Computed values

Sc(Me-amd)2 adsorbed on Sc/Si-terminated ScSi(010) (axes c < a < b), Me-amd: N,N'-dimethylacetamidinate | rev-vdW-DF2 (remark: the program warned about an electronic state) | d_min(Sc–Si), adsorbate Sc to surface Si 2.55 Å | minimum Sc-Sc bond length between adsorbate and surface 3.25 Å | d_min(N–Sc), adsorbate N to surface Sc 2.22 Å | internal Sc-N bond length of the adsorbate 2.26 Å | longest C-N bond length in the adsorbate 1.46 Å | longest Sc-C bond length in the adsorbate 2.40 Å